Simulation summary

- C2/m Nb2Se(001) on Ibam Ba2ZnSb2(010): r2SCAN+rVV10 with HSE06 band edges (remark: this method failed a lab check: a barrier's change between two metals on one substrate) n-type Schottky barrier height 0.404 eV, p-type Schottky barrier height 0.211 eV
- I4/mcm SrS2(112) on F-43m InP(110): r2SCAN+rVV10 work of separation 1.11 J/m^2, shortest nearest-neighbour distance across the interface 2.78 Å, interface dipole Δ -1.17 eV
- I-42m Cu2ZnGeSe4(101) on P-3m1 HfSe2(0001): r2SCAN+rVV10 with HSE06 band edges VBM of Cu2ZnGeSe4 relative to HfSe2 0.158 eV, CBM of Cu2ZnGeSe4 relative to HfSe2 -0.0459 eV
- monolayer SnS2 on TiS2: r2SCAN+rVV10 with HSE06 band edges (remark: this method failed a lab check: a barrier's change between two contacts, against spectra) n-type Schottky barrier height 0.846 eV, p-type Schottky barrier height 1.62 eV